Computed values

Within r²SCAN+rVV10, an Ir adatom on Pt(100) (remark: functionals disagree on its spin) is found to have a nearest-neighbor Pt distance at the lowest-energy site of 2.52 Å, a vertical adatom height in the most favourable adsorption site, referenced to the clean surface's outermost atom of 1.52 Å, a QTAIM (Bader) charge at the minimum-energy site of 0.14 e and an absolute value of the Hirshfeld-projected spin moment on the adatom, most stable site of 1.50 Bohr magnetons.